Simulation summary

1. Br in place of one Ta atom 3.3 Å below the N-terminated ε-TaN(10-11) surface: RPBE on rescaled rev-vdW-DF2 geometries (remark: the same calculation in rev-vdW-DF2 missed its lab check on pure metals) E<sub>sub</sub> (Br from HBr(g) − ½H<sub>2</sub>(g), Ta to Ta(s)) 7.20 eV
2. substitutional B at the Ru site 4.2 Å below the Ru/Si-terminated (110) surface of CsCl-type RuSi, optimized geometry has B off its nominal site: r2SCAN+rVV10 on rescaled rev-vdW-DF2 geometries (remark: the same calculation in rev-vdW-DF2 missed its lab check on pure metals) ΔE for host + BH<sub>3</sub>(g) → host with B in place of one Ru + 3/2 H<sub>2</sub>(g) + Ru(s) 3.26 eV
3. Co-doped Ta(110) (one substitutional Co in the topmost layer): BEEF-vdW on rescaled rev-vdW-DF2 geometries (remark: the same calculation in rev-vdW-DF2 missed its lab check on pure metals; a lower magnetic state may have been missed) substitution energy E<sub>sub</sub> (Co from FM bulk Co, Ta to bulk Ta) -0.29 eV
4. F in place of one Si atom 0.5 Å below the Si/Ti-terminated C54-TiSi2(131) surface, axes a < b < c: RPBE on rescaled rev-vdW-DF2 geometries (remark: the same calculation in rev-vdW-DF2 missed its lab check on pure metals; metastable, as the impurity lies over 1 eV lower away from the site) E<sub>sub</sub> (F from HF(g) − ½H<sub>2</sub>(g), Si to Si(s)) 0.94 eV, solute segregation energy (zero at the corresponding site 4.6 Å deep, negative where this site is more stable) -1.30 eV
5. I-substituted ZrSi<sub>2</sub>(021) (Si-terminated, one Si → I, site depth 5.3 Å), axes c < a < b: RPBE on rescaled rev-vdW-DF2 geometries (remark: the same calculation in rev-vdW-DF2 missed its lab check on pure metals) E<sub>sub</sub> (I from HI(g) − ½H<sub>2</sub>(g), Si to Si(s)) 2.61 eV
6. Mg_Rh in Rh(100) (site depth 1.8 Å): BEEF-vdW on rescaled rev-vdW-DF2 geometries (remark: the same calculation in rev-vdW-DF2 missed its lab check on pure metals) reaction energy ΔE for host + Mg(s) → Mg-substituted host + Rh(s) -0.90 eV, solute segregation energy (zero at the corresponding site 3.7 Å deep, negative where this site is more stable) -0.19 eV
7. substitutional Ta at the Co site 2.1 Å below the Al/Co-terminated CoAl(110) surface: r2SCAN+rVV10 on rescaled rev-vdW-DF2 geometries (remark: the same calculation in rev-vdW-DF2 missed its lab check on pure metals; the slab may have a lower magnetic state) E<sub>sub</sub> (Ta from Ta(s), Co to FM Co(s)) 1.39 eV
8. Al_Ti in Ti(0001) (site depth 4.5 Å): rev-vdW-DF2 (remark: this method missed its lab check on pure metals; magnetic, but relaxed without spin) reaction energy ΔE for host + Al(s) → Al-substituted host + Ti(s) -1.00 eV
9. substitutional B at the Si site 1.6 Å below the Ni/Si-terminated NiSi(010) surface, cell edges b₀ < a₀ < c₀: r2SCAN+rVV10 on rescaled rev-vdW-DF2 geometries (remark: the same calculation in rev-vdW-DF2 missed its lab check on pure metals) ΔE for host + BH<sub>3</sub>(g) → host with B in place of one Si + 3/2 H<sub>2</sub>(g) + Si(s) 0.00 eV, solute segregation energy (zero at the corresponding site 5.0 Å deep, negative where this site is more stable) -0.20 eV
10. Al substituted at the Ti position in non-crystalline Ti<sub>38</sub>B<sub>25</sub>N<sub>37</sub>, arithmetic mean over sites: DFT-r2SCAN (remark: not checked against measurements; a learned potential made the glass) site-substitution energy against elemental bulk Al and Ti 1.66 eV
11. Mg in place of one Si atom 3.1 Å below the Ni-terminated δ-Ni2Si(100) surface, axes b < a < c: RPBE on rescaled rev-vdW-DF2 geometries (remark: the same calculation in rev-vdW-DF2 missed its lab check on pure metals; the clean slab may be magnetic) reaction energy ΔE for host + Mg(s) → Mg-substituted host + Si(s) 1.48 eV
12. one hydrogen atom incorporated on the silicon sublattice in the outermost plane of the silicon-terminated (111) face of NiSi<sub>2</sub>, H sits at the side of the vacancy, whose formation is included: RPBE on rescaled rev-vdW-DF2 geometries (remark: the same calculation in rev-vdW-DF2 missed its lab check on pure metals; metastable, as the impurity lies lower away from the site) substitution energy (H taken from gaseous ½ H2, Si returned to solid Si) 0.93 eV, solute segregation energy (zero at the corresponding site 4.6 Å deep, negative where this site is more stable) -0.20 eV
13. Cu in place of one Si atom 2.7 Å below the Si-terminated hexagonal MoSi2(10-11) surface: RPBE on rescaled rev-vdW-DF2 geometries (remark: the same calculation in rev-vdW-DF2 missed its lab check on pure metals) reaction energy ΔE for host + Cu(s) → Cu-substituted host + Si(s) 1.02 eV, solute segregation energy (zero at the corresponding site 4.5 Å deep, negative where this site is more stable) -0.12 eV
14. B_W in W(100) (site depth 3.1 Å), optimized geometry has B off its nominal site: BEEF-vdW on rescaled rev-vdW-DF2 geometries (remark: the same calculation in rev-vdW-DF2 missed its lab check on pure metals) ΔE for host + BH<sub>3</sub>(g) → host with B in place of one W + 3/2 H<sub>2</sub>(g) + W(s) 1.52 eV, solute segregation energy (zero at the corresponding site 4.6 Å deep, negative where this site is more stable) -0.65 eV
15. Ta_Cu in Cu(111) (site depth 2.1 Å): RPBE on rescaled rev-vdW-DF2 geometries (remark: the same calculation in rev-vdW-DF2 missed its lab check on pure metals) reaction energy ΔE for host + Ta(s) → Ta-substituted host + Cu(s) 1.21 eV, solute segregation energy (zero at the corresponding site 4.1 Å deep, negative where this site is more stable) 0.05 eV
16. one I atom filling a monovacancy 3.9 Å beneath the Pd(100) surface: r2SCAN+rVV10 on rescaled rev-vdW-DF2 geometries (remark: the same calculation in rev-vdW-DF2 missed its lab check on pure metals) E<sub>sub</sub> (I from HI(g) − ½H<sub>2</sub>(g), Pd to Pd(s)) 0.29 eV
17. Zn_Mo in Mo(111) (site depth 5.2 Å): RPBE on rescaled rev-vdW-DF2 geometries (remark: the same calculation in rev-vdW-DF2 missed its lab check on pure metals) reaction energy ΔE for host + Zn(s) → Zn-substituted host + Mo(s) 0.96 eV
18. Ru_Al in Al<sub>3</sub>Sc(111) (top surface layer, Al/Sc-terminated), optimized geometry has Ru off its nominal site: r2SCAN+rVV10 on rescaled rev-vdW-DF2 geometries (remark: the same calculation in rev-vdW-DF2 missed its lab check on pure metals) reaction energy ΔE for host + Ru(s) → Ru-substituted host + Al(s) 0.12 eV, solute segregation energy (zero at the corresponding site 4.9 Å deep, negative where this site is more stable) 0.26 eV
19. Ga in place of one Al atom in the top plane of the Al-terminated γ-TiAl(110) surface, indices of the four-atom cell: rev-vdW-DF2 (remark: this method missed its lab check on pure metals) ΔE for host + GaH<sub>3</sub>(g) → host with Ga in place of one Al + 3/2 H<sub>2</sub>(g) + Al(s) -1.75 eV, solute segregation energy (zero at the corresponding site 5.5 Å deep, negative where this site is more stable) -0.10 eV
20. Ti in place of one Ru atom 4.6 Å below the Ru(10-10) surface: r2SCAN+rVV10 on rescaled rev-vdW-DF2 geometries (remark: the same calculation in rev-vdW-DF2 missed its lab check on pure metals) reaction energy ΔE for host + Ti(s) → Ti-substituted host + Ru(s) -1.16 eV
21. substitutional Al at the Ti site 0.8 Å below the Si/Ti-terminated TiSi(210) surface, axes b < c < a: r2SCAN+rVV10 on rescaled rev-vdW-DF2 geometries (remark: the same calculation in rev-vdW-DF2 missed its lab check on pure metals) reaction energy ΔE for host + Al(s) → Al-substituted host + Ti(s) 1.90 eV, solute segregation energy (zero at the corresponding site 5.1 Å deep, negative where this site is more stable) -0.99 eV
22. Ta in place of one Si atom 2.7 Å below the Si-terminated IrSi(011) surface, axes b < a < c: r2SCAN+rVV10 on rescaled rev-vdW-DF2 geometries (remark: the same calculation in rev-vdW-DF2 missed its lab check on pure metals; a whole plane shifted sideways, so it may depend on the slab's size) reaction energy ΔE for host + Ta(s) → Ta-substituted host + Si(s) 0.58 eV
23. RhAl(110) slab with one Si atom substituted at the Al site 4.3 Å below its Al/Rh-terminated surface: BEEF-vdW on rescaled rev-vdW-DF2 geometries (remark: the same calculation in rev-vdW-DF2 missed its lab check on pure metals) reaction energy ΔE for host + Si(s) → Si-substituted host + Al(s) 0.80 eV
24. Si substituted at the W position in non-crystalline W<sub>2</sub>C, arithmetic mean over sites: PBEsol on r2SCAN geometries (remark: not checked against measurements; a learned potential made the glass) site-substitution energy against elemental bulk Si and W 0.46 eV